First-principles data

| Compound | Case | Method | Mean Born effective charge of Al [e] | Mean Born effective charge of Hf [e] | Mean Born effective charge of P [e] | Mean Born effective charge of O [e] |
|---|---|---|---|---|---|---|
| (Al, P) co-doped monoclinic HfO2 (P21/c) with 3.12% Al and 3.12% P on the cation sites | 0 GPa, Hf30AlPO64 quasirandom supercell, single configuration | r2SCAN+rVV10 | 3.45 | 5.12 | 4.15 | -2.52 |